Calculated properties

ωB97M-V//ωB97X-D3(BJ) gives gaseous GeCl2(NH2) (name: amidodichlorogermanium) a Cl 3p share of the extra electron's orbital in the relaxed anion of 31 %, a Ge 4p share of the extra electron's orbital in the relaxed anion of 28 %, a Ge 4s share of the extra electron's orbital in the relaxed anion of 27 %, a N 2p share of the extra electron's orbital in the relaxed anion of 7 % and a root-mean-square radius of the extra electron's orbital in the relaxed anion of 2.0 Å. ωB97M-V//ωB97X-D3(BJ) gives gaseous GeFCl2 (name: dichlorofluorogermyl radical) a Cl 3p share of the extra electron's orbital in the relaxed anion of 40 %, a Ge 4s share of the extra electron's orbital in the relaxed anion of 29 %, a Ge 4p share of the extra electron's orbital in the relaxed anion of 21 %, a F 2p share of the extra electron's orbital in the relaxed anion of 8 % and a root-mean-square radius of the extra electron's orbital in the relaxed anion of 2.0 Å. ωB97M-V//ωB97X-D3(BJ) predicts that gaseous SiCl3 (name: silicon trichloride) has a Cl 3p share of the extra electron's orbital in the relaxed anion of 36 %, a Si 3s share of the extra electron's orbital in the relaxed anion of 33 %, a Si 3p share of the extra electron's orbital in the relaxed anion of 28 % and a root-mean-square radius of the extra electron's orbital in the relaxed anion of 2.0 Å. ωB97M-V//ωB97X-D3(BJ) predicts that gaseous SnCl3(NC4H8) (name: trichloro(pyrrolidino)tin) has a Cl 3p share of the extra electron's orbital in the relaxed anion of 41 %, a Sn 5s share of the extra electron's orbital in the relaxed anion of 32 %, a Sn 5p share of the extra electron's orbital in the relaxed anion of 19 % and a root-mean-square radius of the extra electron's orbital in the relaxed anion of 2.3 Å. ωB97M-V//ωB97X-D3(BJ) predicts that gaseous SO2Cl (name: chlorodioxosulfur) has a Cl 3p share of the extra electron's orbital in the relaxed anion of 52 %, a O 2p share of the extra electron's orbital in the relaxed anion of 27 %, a S 3p share of the extra electron's orbital in the relaxed anion of 10 %, a S 3s share of the extra electron's orbital in the relaxed anion of 8 % and a root-mean-square radius of the extra electron's orbital in the relaxed anion of 1.9 Å. ωB97M-V//ωB97X-D3(BJ) gives gaseous SiCl3(OMe) (name: trichloro(methoxy)silane) a Cl 3p share of the extra electron's orbital in the relaxed anion of 38 %, a Si 3s share of the extra electron's orbital in the relaxed anion of 29 %, a Si 3p share of the extra electron's orbital in the relaxed anion of 24 %, a share of the extra electron's orbital in the relaxed anion that lies outside the free atoms' occupied shells of 5 % and a root-mean-square radius of the extra electron's orbital in the relaxed anion of 2.1 Å.